| Formula | Space group | Case | Method | Remark | Result |
|---|---|---|---|---|---|
| tetragonal Fe4MnCoPt4Ni2 | P4mm | (1,1) superlattice | HSE06 | doubtful: differences from other cells or methods may come from unequal k-meshes, smearings or other settings | density of states within about 0.4 eV of the Fermi level 0.386 states/eV per atom; spin polarisation near the Fermi level -43.21 % |
| orthorhombic Hf2Al | Cmcm | - | HSE06 | - | density of states within about 0.4 eV of the Fermi level 0.564 states/eV per atom |
| hexagonal TlSb2 | P6/mmm | - | r2SCAN | - | density of states within about 0.4 eV of the Fermi level 0.481 states/eV per atom |
| trigonal Ti2C | P-3m1 | - | r2SCAN | - | density of states within about 0.4 eV of the Fermi level 0.781 states/eV per atom |